Computed values

WMo (C2/m); DFT (r2SCAN); shortest interatomic distance 2.730 angstrom
diamond-cubic Ge(110) surface (Fd-3m, No. 227), hydrogen-terminated film, 12.1 Å thick; PBE+D3(BJ) (remark: doubtful); calculated VBM–CBM gap 0.58 eV